Crystal  Space group  System  Theory  Energy relative to the Cm order with 67% unlike pairs [meV/atom]
LiCd2GaSe3S  Cm  Cm order with 50% unlike pairs  DFT (PBEsol)  23.60
Mg$_{2}$AgGaTe$_{3}$Se  P1  -  DFT (r2SCAN)  9.090